Within r2SCAN, neutral oxygen at an interstitial site (O(i)) in MoPd2Au2 (P-3m1) (supercell of 35 atoms) is found to have a maximum host-atom displacement of 0.209 Å.
Within BEEF-vdW, an antimony dopant on a sulfur site (Sb(S)) (site 1 of 4) in 6R-tantalum disulfide (substituted fraction x = 1/16) (remark: doubtful: the cells may differ in a second way, such as a distortion that only some of them made, so their differences needn't come from the stated change) is found to have a substitution energy of 2.09 eV.
Within r²SCAN+D3(BJ)-ATM, a (010)-oriented surface of strontium iodide (Pbca) (22.7 Å thick layer) is found to have an IP of 6.80 eV.
W substituting for Ti in TiNbSi (P31m) (1 in 9) was studied in r2SCAN, where its N(E) within ~0.4 eV of EF equals 0.756 states/eV per atom.